Simulation summary

Calculations on monoclinic Sn3Se2S2 (#12) (absolute temperature 300 K) with r²SCAN+rVV10 yield a lattice thermal conductivity (κl) along [100] of 1.4 W/m·K, a lattice thermal conductivity along the b axis of 4.3 W/m·K and a κL,c of 1.0 W/m·K.
Calculations on orthorhombic Cs2PO3F (#62) with DFT-r2SCAN yield a root-mean-square displacement of Cs along one axis at 298 K of 0.150 Å, a root-mean-square displacement of P along one axis at 298 K of 0.124 Å, a root-mean-square displacement of O along one axis at 298 K of 0.175 Å and a root-mean-square displacement of F along one axis at 298 K of 0.207 Å.